Computed values

formula & symmetry & theory & computed band gap [eV] \\
\hline
Au3SbSe4 & P2/c, no. 13 & r²SCAN+rVV10 & 0.27 \\